First-principles data

According to Stillinger-Weber (force field), Zn2SSe (P-4m2) (-2.4% biaxial strain in the (001) plane) has an E(ε) − E(0) of 8.297 meV atom⁻¹ and an average in-plane stress (tensile positive) of -2.703 GPa. According to PET-MAD-S 1.6 (machine-learned potential), hexagonal Pd2SeTe (P-6m2) (+2% isotropic strain within the (0001) plane) has an E(ε) − E(0) of 6.320 meV atom⁻¹ and an average in-plane stress (tensile positive) of 2.443 GPa.